Calculations on the etch step (*O)3SiF + CF3(g) → (*O)2SiF• + *OCF3 (CF3• breaking the Si-O back bond, from the O side) on F-covered α-cristobalite SiO2(101), 4.9 F per nm² (1.63 nm² slab cell) with r2SCAN+rVV10 (remark: not checked against measurements; other bonds change too) yield a reaction energy (from the separated reactants to the product) of 0.53 eV. With optB88-vdW//rev-vdW-DF2, we obtain for the reaction Ti(N(CH3)2)2* + H* → Ti(N(CH3)2)* + HN(CH3)2* on Al-terminated γ-TiAl(110) (remark: this method puts whole depositions too far uphill) a reaction energy (each species adsorbed separately) of 1.14 eV.